First-principles data

HSE06+D3(BJ) run on monoclinic CF2OS (P21/c) finished: electron effective mass = 3.00 m_e
DFT-HSE06 run on rhombohedral Hg3Ga2O6 (R-3c), on the lattice of Sr3Ga2O6 finished: calculated E_g = 2.54 eV